monoclinic zirconia, Co dopant on a Zr site (Co$_\text{Zr}$), charge 0, spin 5/2, about C1 symmetry, nucleus: Co with 6 O at 1.84 to 2.15 Å, part of the defect and with the most spin by DFT-HSE06 (remark: transition-metal guests' couplings missed their lab check; the orbital term is left out, and may be large) → ⁵⁹Co principal A value of smallest magnitude -58.4 MHz, ⁵⁹Co HFC principal value A$_{ii}$ of intermediate magnitude -156 MHz, principal value of A(⁵⁹Co) with the largest absolute value -177 MHz, core contribution to the ⁵⁹Co Fermi-contact hyperfine constant -167 MHz
AlN, layered hexagonal, buckling suppressed by constraint, Fe dopant on 16.7% of cation sites, stress-free, Al$_{40}$Fe$_{8}$N$_{48}$ SQS supercell, one configuration by r2SCAN+rVV10 (remark: an electronic state is unsure) → ECN of Al 4.7, mean interatomic distance from Al to its bonded neighbors 1.949 angstrom, ECN of Fe 4.8, mean interatomic distance from Fe to its bonded neighbors 2.018 angstrom, ECN of N 4.7, mean interatomic distance from N to its bonded neighbors 1.959 angstrom
α-cristobalite SiO$_{2}$(101) surface with 4.9 single silanol groups per nm², band of the O-H stretch of OH bonded to Si (one mode per cell) at the reacting site after the step O-HfCl3* + HCOOH → O-HfCl2(O2CH)* + HCl (earlier: HfCl4 binds at O-H and loses Cl as HCl), cell covering 1.6 square nanometres by DFT-PBEsol (remark: not checked against measurements; another conformer than in r2SCAN+rVV10; the product may have lower forms; rough, from few k-points) → integrated IR absorption intensity per cell, summed over both in-plane polarisations 390 km/mol
reaction Ir(C2H4)2(acac)* → Ir(C2H4)2* + acac* on Ir(111) precovered with 11.2 Al per nm², 1.61 nm² cell, acac: acetylacetonate by optB88-vdW//rev-vdW-DF2 (remark: the same calculation in rev-vdW-DF2 missed its lab check on clean surfaces' barriers; the surface itself rearranges; the search may have missed a lower arrangement of the layer; DFT didn't follow the whole path; the clean surface's value is doubtful; it binds differently on the clean surface) → change in transition-state energy from the clean surface, with both energies relative to the gas -1.38 eV